compound & method & remark & E$_m$ of the substitutional Zn–Cu vacancy pair along [1$\bar{2}$0] [eV] & Zn interstitial/interstitialcy migration energy, [001] direction [eV] \\
\hline
Zn migration along the Σ5 (210)[001] symmetric tilt grain boundary in fcc Cu & RPBE & the same calculation in r2SCAN missed its lab check & 0.47 & 0.57 \\